Calculated properties

| crystal | space group | case | functional | substitution energy [eV] |
|---|---|---|---|---|
| Sc2VRh5B2 | P4/mbm | vanadium-site Nb (Nb(V)), 1 out of 4 | HSE06 | 0.16 |
| AgCuHgGeTe4 | I-4 | Ge-site In (In(Ge)), 1 out of 4 | r2SCAN | -0.81 |